Calculated properties

At the PET-MAD-S 1.6 (machine-learned potential) level, TiMoN (P4/nmm) shows a shear modulus (Hill average) of 128.8 GPa, a Young's modulus (Hill average) of 327.3 GPa, an elastic constant C11 of 404.4 GPa, an elastic constant C12 of 131.7 GPa, an elastic constant C13 of 159.5 GPa and an elastic constant C33 of 435.7 GPa.